Ca and Nb co-doped wurtzite GaN (33.3% and 16.7% of cation sites, respectively) (0 GPa, Ga₂₄Ca₁₆Nb₈N₄₈ quasirandom supercell, single configuration, one polar domain) was studied in HSE06 (remark: not checked against measurements), where its elastic constant C11 equals 154 GPa, its elastic constant C12 equals 76 GPa, its elastic constant C13 equals 71 GPa, its elastic constant C33 equals 98 GPa and its elastic constant C44 equals 43 GPa.

gaseous CuCl(OH2) (name: aquachlorocopper) was studied in ωB97M-V without VV10//ωB97X-D3(BJ) (remark: not checked against measurements), where its mean static electronic polarizability equals 6.88 Å³.

Within scalar-relativistic r2SCAN, a neutral Cl atom interacting with a neutral Sb atom in vacuum (vs. Ecm, classical scattering on the repulsive part of V(r), lowest state found) (remark: not checked against measurements) is found to have a momentum-transfer cross section (at 100 eV) of 4.48 Å², a momentum-transfer cross section (at 300 eV) of 2.65 Å², a momentum-transfer cross section (at 1000 eV) of 1.37 Å² and a momentum-transfer cross section (at 3000 eV) of 0.660 Å².

Bis(ethylcyclopentadienyl)ruthenium adsorbed on a full inhibitor layer of trimethoxy(propyl)silane (bound by Si(nPr)(OMe)3 + H* → SiC5H13O2* + CH4O; 2.5 per nm²), less one molecule per cell, on amorphous HfO2 with 6.7 OH per nm² (1.19 nm² cell) was studied in transition-state theory on ωB97M-V//r2SCAN+rVV10 (remark: not checked against measurements; one patch of a glass that a learned potential made; with estimated vibrations), where its Arrhenius activation energy of molecular desorption (250 °C) equals 1.04 eV, its log10 of the rate constant of molecular desorption in s⁻¹ (150 °C) equals 5.8, its log10 of the rate constant of molecular desorption in s⁻¹ (250 °C) equals 8.2 and its log10 of the rate constant of molecular desorption in s⁻¹ (350 °C) equals 9.8.

Within PBEsol, a perfect crystal of bcc Mo (pulled normal to (321) at 0 K with the lateral lattice held and no shear, in its smallest cell, which allows no slip) (remark: not checked against measurements) is found to have an ideal tensile strength (the highest normal stress) of 45.6 GPa.

AlMe3 adsorbed on bare IrO2(110) (coverage 0.83 per nm², intact) was studied in r2SCAN+rVV10 (remark: this method missed its lab check; the thin slab distorts; at best metastable, as a reacted form is lower in r2SCAN+rVV10), where its adsorption energy (against half a free Al2Me6 molecule) equals -1.70 eV.

Within PBE0-D3(BJ)//ωB97X-D3(BJ), the gas-phase ion-pair formation e⁻ + SiH2(OtBu) → SiH2⁻ + OtBu⁺ (rearranged) + e⁻ (remark: not checked against measurements) is found to have a thermochemical threshold energy at 0 K of 8.47 eV.

The mean spectrum of 8 random O atoms in amorphous mixed oxide of indium, gallium and zinc in the atomic proportions 2:2:1 (quenched, defect-free, sample ID 4, 1 eV broadening applied, energy calibrant: measured ZnO peak) was studied in r2SCAN with a full core hole (remark: not checked against measurements; a learned potential made the glass), where its peak cross-section of the O K-edge absorption (the only peak) equals 0.97 Mb.

Within harmonic transition-state theory on rev-vdW-DF2, decomposition of adsorbed CHCH(C)O to adsorbed CHCHO and adsorbed atomic carbon on the Ir(211) surface (remark: this method missed its lab check on barriers) is found to have a log10 of the forward rate constant in s⁻¹ (200 °C) of 7.5, a log10 of the forward rate constant in s⁻¹ (300 °C) of 8.5, a log10 of the forward rate constant in s⁻¹ (400 °C) of 9.2 and a log10 of the backward rate constant in s⁻¹ (300 °C, per site at unit coverages) of 1.8.

One CO molecule in SiCO glass without hydrogen (carbon content 9 at.%, represented by Si₄₂C₁₀O₆₄) (limiting constriction of one cell, 10 Si/1 C/9 O ring, centered 2.35 Å from the closest atom of the pristine network, guest–host d_min = 2.55 Å for C···O) was studied in r2SCAN+rVV10 (remark: the glass is a bond-switching model; for the intact gas, which may also react with the glass), where its length of the hop over the barrier equals 5.7 Å, its largest net move of an atom of the glass in the hop over the barrier equals 0.1 Å, its barrier of that single hop from its shallower side (at coarser settings) equals 0.81 eV and its barrier of that single hop from its deeper side (at coarser settings) equals 0.83 eV.

An In atom (bonded to 5 O; 3.85 Å from the defect) at an O vacancy (charge +2; the missing O was bonded to 3 In and 1 Ga; nearest metals Ga at 2.1 Å, In at 2.5 Å, In at 2.5 Å, In at 2.6 Å and Zn at 2.8 Å) in amorphous mixed oxide of indium, gallium and zinc in the atomic proportions 4:1:1 was studied in HSE06 on r2SCAN geometries (remark: such values missed their lab check, which had only other elements; a learned potential made the glass; the sign means little, as η is near 1), where its quadrupole coupling C_Q of ¹¹⁵In equals -394 MHz.

Interstitial Ru in RuSi (space group Pm-3m) was studied in LAK + defect scattering theory (remark: not checked against measurements; a host atom left its site as it relaxed), where its residual resistivity in the dilute limit equals 40.7 μΩ cm per at.%.

an intermediate of the gas-phase protolysis Pt(MeCp)(CH3)3 + HI → Pt(MeCp)(CH3)2I + CH4 (singlet, whose only reacting bonds are the old Pt-C and the new H-C) was studied in r2SCAN-D4//ωB97X-D3(BJ) (remark: not checked against measurements), where its enthalpy at 298 K relative to the separated reactants equals 67.8 kJ/mol.

B and Gd co-doped wurtzite AlN (16.7% and 16.7% of cation sites, respectively) (0 GPa, Al₃₂B₈Gd₈N₄₈ quasirandom supercell, single configuration, one polar domain) was studied in r²SCAN (remark: not checked against measurements), where its piezoelectric constant e33 equals 1.49 C/m², its piezoelectric constant e31 equals -0.43 C/m², its piezoelectric constant e15 equals -0.38 C/m² and its piezoelectric constant e31,f of a clamped film equals -1.03 C/m².

An O atom (bonded to 2 In and 1 Zn; 3.08 Å from the defect) at an O vacancy holding one H (charge +1; as H on metal; the missing O was bonded to 3 In and 1 Ga; nearest metals Ga at 1.9 Å, In at 2.2 Å, In at 2.4 Å, In at 2.6 Å and Zn at 3.3 Å) in low-density amorphous InGaZnO₄ (5.53 g/cm³) was studied in r²SCAN (remark: such values missed their lab check; a learned potential made the glass; includes a lasting rearrangement of the glass), where its quadrupole coupling C_Q of ¹⁷O equals 4.30 MHz and its field-gradient asymmetry η equals 0.39.

aqueous-phase [NbOCl₂(OH)₂(H₂O)]− (six-coordinate, distorted octahedral, singlet spin state) was studied in B3LYP-D4/C-PCM with no outer waters, where its highest harmonic wavenumber equals 3828 cm-1.

Interstitial Ge in α-quartz silicon dioxide (minimum-energy geometry along the jump path) was studied in HSE06 (remark: not checked against measurements), where its relaxation volume (charge +2, Fermi level at the valence band top) equals 11.3 Å³ and its relaxation volume (charge +2, Fermi level at the conduction band bottom) equals 45.0 Å³.

the gas-phase dissociation MoCl2(PMe3) → MoCl2 + PMe3 was studied in PBE0-D3(BJ)//ωB97X-D3(BJ) (remark: not checked against measurements), where its bond dissociation energy at 0 K equals 1.90 eV.

Within ωB97M-V/SMD//B3LYP-D4, the cleavage of the In–P bond by HF in water for the In(OH)₂(H₂O)-PH₂ cluster model of InP (no further explicit waters, etchant at 1 mol/L, a path on which the metal first binds the new group) (remark: this method missed its lab check; the metal has fewer neighbors than in many solids, so may react far more easily than its film; the metal may hold too few waters; ωB97M-V's barriers on metals are below measured ones) is found to have a gas-phase electronic part of the Gibbs energy barrier at 25 °C of 143.0 kJ/mol, a continuum solvation part of the Gibbs energy barrier at 25 °C of -23.9 kJ/mol, a zero-point part of the Gibbs energy barrier at 25 °C of -15.3 kJ/mol, a thermal enthalpy part of the Gibbs energy barrier at 25 °C of -1.3 kJ/mol and an entropic (-TΔS) part of the Gibbs energy barrier at 25 °C of 2.6 kJ/mol.

The reaction Ru(tmm)(CO)3 → Ru(tmm)(CO)2* + CO (Ru(tmm)(CO)3 = tricarbonyl(trimethylenemethane)ruthenium) at a full inhibitor layer of ethanol (bound by EtOH + OH* → C2H5O* + H2O; 4.1 per nm²) on amorphous TiO2 with 4.1 OH per nm² (1.46 nm² cell, gas at 10 Pa) was studied in transition-state theory on rev-vdW-DF2//r2SCAN+rVV10 (remark: not checked against measurements; one patch of a glass that a learned potential made; with estimated vibrations), where its log10 of the rate constant of the reaction from the adsorbed state in s⁻¹ (250 °C) equals -7.3.

Within r2SCAN+rVV10, GaN (wurtzite), Sc content 4.17% of cation sites (σ = 0, Ga₄₆Sc₂N₄₈ SQS (one configuration), lowest path found for P reversal of 48 f.u., no constraint on the path) is found to have a volume per cation site (at the transition state) of 23.40 Å³, a c/a ratio (at the transition state) of 1.638 and a calculated band gap (at the transition state) of 2.28 eV.

Within r2SCAN+rVV10//rev-vdW-DF2, the reaction Ta(NH2)Cl3* → Ta(NH)Cl3* + H* on N-terminated ε-TaN(10-11) (remark: the same calculation in rev-vdW-DF2 missed its lab check; the saddle is mainly another motion than the bond's breaking; further bonds break past the saddle) is found to have an activation barrier from the adsorbed reactant of 0.97 eV.

Within DD-RSH-CAM, interstitial Co in rutile stannic oxide (remark: a lower state may be missing; this method missed its lab check on levels) is found to have a zero phonon line (electron capture at charge +3) of 2.57 eV, a relaxation energy (electron capture at charge +3) of 1.05 eV, a mean phonon energy (electron capture at charge +3) of 73 meV, a lower bound on the Huang Rhys factor (electron capture at charge +3) of 14.3, a classical barrier to nonradiative capture (electron capture at charge +3) of 0.55 eV and an emission peak if radiative (electron capture at charge +3) of 1.52 eV.

Within r²SCAN, barium metal (Ba) (space group Cmcm, orthorhombic) (r²SCAN meta-GGA geometry, axes labelled b, c, a from longest to shortest) (remark: the structure isn't fully relaxed; the lattice has imaginary phonons at 295 K in one or more functionals) is found to have a ballistic conductance per area (across the (111) plane) of 0.237 ×10¹⁵ S/m².